Calculated properties

Formula & Space group & System & Theory & Remark & Calculated energy gap [eV] & measured \\
\hline
hexagonal BaIn$_{5}$ & P6/mmm & - & OFR2 & - & 0.0 & - \\
monoclinic Rb$_{2}$HOBr & P2$_{1}$/m & - & DFT-PBEsol & - & 3.4 & - \\
monoclinic Li$_{2}$MgSnSe$_{4}$ & P2/m & - & hybrid DFT (HSE06) & - & 0.6 & Li2MgSnSe4 (orthorhombic): band gap = 2.62 eV \\
monoclinic MgCd$_{2}$Ge$_{3}$As$_{6}$ & C2 & - & HSE12s & - & 0.0 & - \\
monoclinic SnHfV$_{2}$S$_{8}$ & P2/m & - & HSE06+D3(BJ) & doubtful: the cell isn't fully relaxed & 0.0 & - \\
rhombohedral Cd$_{2}$Zn$_{3}$SSe$_{4}$ & R3m & -1.5% (11$\bar{2}$0) biaxial strain & hybrid DFT (HSE06) & - & 1.8 & - \\
B3 BeTe & - & +3.38% shear deformation between [110] and [001] & HLE17 & - & 3.0 & unstrained BeTe (zinc blende, F-43m): band gap = 2.8 eV (300 K, indirect, optical reflection) \\
tetragonal YBiO$_{2}$I$_{2}$ & P4mm & +3% (001) biaxial strain & HSE06+D3(BJ) & - & 2.6 & - \\